DFT results

Lu incorporated on the Mo sublattice (Lu_Mo) in molybdenum diphosphide (space group Cmc21) (site fraction 1/12) was studied in r2SCAN, where its substitution energy equals 0.35 eV.

A neutral Ga vacancy (site 2 of 6) in Ga6Al2N5P3 (space group Pm) (32-atom cell) was studied in r²SCAN+rVV10 (remark: doubtful: the moment doesn't fit the electron count, so bands are partly filled on this k-mesh), where its net spin moment of the cell equals 1.52 μB and its largest spin moment on one atom equals 0.419 μB.

Within r2SCAN, the hafnium titanium tin sulfide HfTiSnS6 (space group Cm) is found to have a hole mass (harmonic mean over directions) of 0.908 m_e.

Within r2SCAN, Fe substituting for Pt (site 5 of 7) in Pt7Ag5 (space group Cm) (1 in 21) is found to have a substitution energy of -0.41 eV.

Within SG4, the (11-20) surface of Au2AgZn (space group R-3m) (13.1 Å film) is found to have a work function of 4.41 eV.

The (11-20) surface plane of scandium rhenium oxide Sc6ReO12 (space group R-3) (9.2-Å-thick slab) was studied in r2SCAN, where its ionization energy equals 2.93 eV.

KIrS2 (space group R3m) was studied in PBEsol, where its elastic Debye temperature equals 311.4 K.

The (010) surface plane of lithium tantalum oxide Li2TaO3 (space group C2/m) (8.8-Å-thick slab) was studied in TASK, where its calculated band gap equals 1.90 eV.

A neutral La vacancy defect (Vac_La) (next to 2 As, 1 Ge and 3 Te) in La6Ge2AsTe3 (space group P-1) (36-atom supercell, referenced to the pure elements) was studied in TM (remark: doubtful: it includes the strain energy of another functional's geometry), where its defect formation energy equals 4.44 eV.

Within HSE06, Sb incorporated on the Cu sublattice (Sb_Cu) in tetra-auricupride (AuCu) (site fraction 1/16) is found to have a substitution energy of 0.67 eV.

Within vdW-DF2, the (101) surface plane of iridium silicide Ir3Si (space group I4/mcm) (8.7-Å-thick slab) is found to have a work function of 5.12 eV.

Within r2SCAN, AlB2-type VB2 (space group P6/mmm) is found to have a lattice constant a of 2.985 Å and a lattice constant c of 3.014 Å. Experimentally, VB2 (P6/mmm) has a = 2.998, c = 3.056 Å (C32, V-rich).